{"formula": "MIM structure with a monoclinic HfO₂(010) dielectric and TiN(001) electrodes", "case": "Mg on Hf's site (3.2 Å into the monoclinic HfO2(010) from the electrode's outer plane; nearest its centre are Mg at 0.0 Å, O at 1.9 Å and O at 2.0 Å) in a stack", "xc": "PBEsol on r²SCAN geometries", "remark": "atoms' shifts narrowly missed their lab check; one small model of the interface; the stack has a lower, rebuilt form", "initial-state Hf 4f binding energy shift due to the defect, for a single atom 3.1 Å from the defect centre [eV]": -0.27, "initial-state O 1s binding energy shift due to the defect, for a single atom 3.2 Å from the defect centre [eV]": -0.23, "defect-induced chemical shift of the hafnium 4f binding energy (initial state, one atom, lower-valued of 2 environments at 3.3 Å from the defect centre) [eV]": -0.21, "initial-state contribution to the defect-induced Hf 4f binding-energy shift ΔEB of an individual atom 3.3 Å from the defect center (algebraically higher of 2 distinct shifts at that distance) [eV]": -0.02, "initial-state N 1s binding energy shift due to the defect, for a single atom 3.3 Å from the defect centre [eV]": -0.21, "initial-state Ti 2p binding energy shift due to the defect, for a single atom 3.4 Å from the defect centre [eV]": 0.18}
{"formula": "HfO₂/SiO₂ on a (001)-oriented silicon substrate", "case": "O vacancy (charge 0; 0.1 Å into the amorphous SiO2 from the SiO2/HfO2 interface nearest the channel's upper face; nearest its centre are Si at 1.2 Å, Hf at 1.9 Å and O at 2.3 Å) in a stack", "xc": "PBEsol on HSE06 geometries", "remark": "atoms' shifts narrowly missed their lab check; one small model of the interface", "initial-state Hf 4f binding energy shift due to the defect, for a single atom 2.6 Å from the defect centre [eV]": -0.21, "initial-state O 1s binding energy shift due to the defect, for a single atom 2.7 Å from the defect centre [eV]": 0.12, "defect-induced O 1s core-level binding energy shift (initial-state approximation, mean of 2 atoms at 2.8 Å from the defect centre) [eV]": 0.03, "initial-state O 1s binding energy shift due to the defect, for a single atom 3.5 Å from the defect centre [eV]": 0.10, "initial-state Hf 4f binding energy shift due to the defect, for a single atom 3.7 Å from the defect centre [eV]": -0.05, "defect-induced chemical shift of the oxygen 1s binding energy (initial state, one atom, lower-valued of 2 environments at 3.7 Å from the defect centre) [eV]": 0.09}